amorphous indium-gallium oxide (3:1 In:Ga), O atom (bonded to 3 In; 2.05 Å from the defect) at interstitial H (charge +1; as a hydroxyl; nearest metals In at 2.4 Å, In at 2.6 Å, Ga at 2.8 Å, In at 2.8 Å and In at 3.0 Å) by r²SCAN (remark: such values missed their lab check; a learned potential made the glass; includes a lasting rearrangement of the glass) -> C_Q(¹⁷O) 5.88 MHz, ηQ 0.29
unpassivated GaSb(110) surface, etch step (*Sb)2(*SbBr)GaBr → the surface without it + GaBr(g) (GaBr leaving; once the site has reacted with 1 Br2), 1.58 nm² cell by rev-vdW-DF2//r2SCAN+rVV10 (remark: not checked against measurements) -> E_rxn to the isolated products 1.43 eV, product desorption energy 0.83 eV